Computed values

* Al₇BN₈ in Cm, point defect Mgᵢ, an ordered alloy: HSE (remark: a lower state may be missing; the guest may have taken a host atom's site; the carriers may be the host's own; a further charge may be stable; this method missed its lab check) q_min (lowest stable charge state) 0.00 e
* MgAl2O4 spinel in Fd-3m, Co on Mg's site: HSE (remark: a further charge may be stable; this method missed its lab check) q_min (lowest stable charge state) -1 e
* m-HfO₂, point defect Nᵢ: HSE (remark: a lower state may be missing; the guest may have taken a host atom's site; a further charge may be stable; this method missed its lab check) q_min (lowest stable charge state) -3 e
* HfZrO4 in Cmmm, interstitial As: DD-RSH-CAM (remark: a lower state may be missing; the carriers may be the host's own; a charge may not be stable; this method missed its lab check) q_min (lowest stable charge state) -5 e